Calculated properties

| crystal | case | functional | remark | transition-state energy relative to the neutral passivated site and a hole at the valence-band top of Si0.5Ge0.5 [eV] | final-state energy relative to the neutral passivated site and a hole at the valence-band top of Si0.5Ge0.5 [eV] |
|---|---|---|---|---|---|
| a Si dangling bond (backed by one Ge, one O and one Si) near the interface of HfO2/SiO2 on Si0.5Ge0.5(001) strained to Si | 0.4 Å into the Si0.5Ge0.5 from interface 4, the lower (001) face of Si0.5Ge0.5 against SiO2, total charge +1, reaction: Si-H → bare Si + H in a nearby bond | HISS | one path at one site in one model; the same calculation in HSE06 missed its lab check | 3.07 | 2.05 |